{"formula": "CoLaC₂", "sg": "Cc", "xc": "r2SCAN meta-GGA", "crystal density [g cm⁻³]": 6.82, "formation energy with respect to competing phases [meV/atom]": -65, "cohesive energy of the solid [eV atom⁻¹]": 6.28, "density of states at the Fermi level [per eV per atom]": 0.08}
{"formula": "Na5Ag2F8", "sg": "Immm", "xc": "r2SCAN meta-GGA", "net magnetization [Bohr magnetons per atom]": 0.00}
{"formula": "SnFr₃Br₅", "sg": "Pnma", "xc": "HSE06 hybrid DFT", "calculated VBM–CBM gap [eV]": 3.84}
{"formula": "BiCaKI₆", "sg": "P312", "xc": "HSE06 hybrid DFT", "calculated minimum direct band gap [eV]": 3.23}
{"formula": "AuAgCs₂O₂", "sg": "C2/m", "xc": "r2SCAN meta-GGA", "net magnetization [Bohr magnetons per atom]": 0.00}
{"formula": "VFeNiO₅", "sg": "C2/c", "xc": "r2SCAN+U", "maximum on-site magnetic moment [μ_B]": 3.96, "μ_0M_s [T]": 0.00, "FM stabilisation energy against the most favourable competing order [meV per magnetic atom]": -77}
{"formula": "Sr2AgIn", "sg": "Fm-3m", "xc": "r2SCAN meta-GGA", "atomic volume [Å3/atom]": 31.8}
{"formula": "orthorhombic FeLuO₃", "sg": "Pnma", "xc": "r2SCAN+U", "crystal density [g cm⁻³]": 8.45, "formation energy with respect to competing phases [meV/atom]": -11, "experiment": "density = 8.46 g/cm³ (single crystal, X-ray density, X-ray diffraction)"}
{"formula": "LAH (LiAlH₄)", "sg": "P3₁21", "xc": "HSE06 hybrid DFT", "calculated VBM–CBM gap [eV]": 6.40}
{"formula": "Ba3MnFe2O9", "sg": "P-6m2", "xc": "r2SCAN meta-GGA", "E_form [eV atom⁻¹]": -2.37}
{"formula": "DyLiS₂", "sg": "R3̄m", "xc": "DFT (PBEsol)", "atomic volume [Å3/atom]": 19.6}
{"formula": "matlockite-type lead fluoroiodide", "xc": "r2SCAN+rVV10", "bulk modulus [GPa]": 27}